Computed values

crystal  system  method  remark  result
an adlayer of CH3C on Ru(0001)  1.02 nm² cell  rev-vdW-DF2  -  average formation energy per adsorbate at a coverage of 9.8 nm⁻², relative to gas-phase CH4 and H2 1.22 eV; average formation energy per adsorbate at a coverage of 10.8 nm⁻², relative to gas-phase CH4 and H2 1.43 eV; average formation energy per adsorbate at a coverage of 11.8 nm⁻², relative to gas-phase CH4 and H2 1.65 eV
an adlayer of SiF on Ni/Si-terminated NiSi(111)  1.16 nm² cell  r2SCAN+rVV10//rev-vdW-DF2  not checked against measurements; lies above a mixture of thinner and denser layers in rev-vdW-DF2  adlayer formation energy per adsorbate at 5.2 nm⁻², from HF(g), SiH4(g) and H2(g) -1.69 eV